DFT results

At the scalar-relativistic ωB97M-V level, an isolated pair of neutral K atoms (lowest electronic state found, spin-unrestricted) (remark: unlike r2SCAN's) shows a Nα − Nβ at R = 0.25 Å of 0.00.
According to scalar-relativistic r2SCAN, the isolated neutral Ar–Ar diatomic system (lowest electronic state found, spin-unrestricted) (remark: spin-contaminated, so the true ground state's may differ) has a Nα − Nβ at R = 0.7 Å of 2 and a Nα − Nβ at R = 1.1 Å of 0.00.
According to scalar-relativistic r2SCAN, an isolated pair of neutral Sr and Sn atoms (lowest electronic state found, spin-unrestricted) has a Nα − Nβ at R = 0.3 Å of 4, a Nα − Nβ at R = 0.35 Å of 4, a Nα − Nβ at R = 0.4 Å of 2, a Nα − Nβ at R = 0.45 Å of 4, a Nα − Nβ at R = 0.5 Å of 4 and a Nα − Nβ at R = 0.6 Å of 4.
According to scalar-relativistic r2SCAN, a free pair of neutral lithium and cobalt atoms (lowest electronic state found, spin-unrestricted) has a Nα − Nβ at R = 0.07 Å of 0.00, a Nα − Nβ at R = 0.1 Å of 0.00, a Nα − Nβ at R = 0.125 Å of 0.00, a Nα − Nβ at R = 0.15 Å of 0.00, a Nα − Nβ at R = 0.2 Å of 0.00 and a Nα − Nβ at R = 0.25 Å of 0.00.
At the scalar-relativistic Hartree-Fock level, a free pair of neutral nitrogen and titanium atoms (lowest electronic state found, spin-unrestricted) (remark: unlike r2SCAN's) shows a Nα − Nβ at R = 0.4 Å of 3.
According to scalar-relativistic r2SCAN, an isolated pair of neutral V and Ru atoms (lowest electronic state found, spin-unrestricted) (remark: spin-contaminated, so the true ground state's may differ) has a Nα − Nβ at R = 1.8 Å of 1.
At the scalar-relativistic Hartree-Fock level, an isolated pair of neutral Nb and Ta atoms (lowest electronic state found, spin-unrestricted) (remark: unlike r2SCAN's) shows a Nα − Nβ at R = 0.35 Å of 4, a Nα − Nβ at R = 1.5 Å of 2 and a Nα − Nβ at R = 1.8 Å of 0.00.
According to scalar-relativistic r2SCAN, a free pair of neutral iodine and barium atoms (lowest electronic state found, spin-unrestricted) (remark: spin-contaminated, so the true ground state's may differ) has a Nα − Nβ at R = 0.9 Å of 3.